Calculated properties

Formula & System & Theory & Remark & Result \\
\hline
gaseous Mo(NtBu)F2 & name: (tert-butylimido)difluoromolybdenum & B2GP-PLYP-D3(BJ)//ωB97X-D3(BJ) & not checked against measurements & EA_vert 1.22 eV; EA (adiabatic) 1.30 eV \\
gaseous Mn(CO)5 & name: pentacarbonylmanganese & r2SCAN-D4//ωB97X-D3(BJ) & not checked against measurements; the double hybrid and the other functionals disagree & EA_vert 2.14 eV; EA (adiabatic) 2.76 eV; anion vertical detachment energy 3.29 eV \\
gaseous Ni(MeCp)H & name: hydrido(methylcyclopentadienyl)nickel & ωB97M-V//ωB97X-D3(BJ) & not checked against measurements; the double hybrid and the other functionals disagree & EA_vert 1.00 eV; EA (adiabatic) 1.22 eV \\
gaseous [AlF3]2 & name: aluminium trifluoride dimer & r2SCAN-D4//ωB97X-D3(BJ) & not checked against measurements & EA_vert 0.17 eV; AEA (anion rearranges) 1.29 eV; VDE of the rearranged anion 4.13 eV \\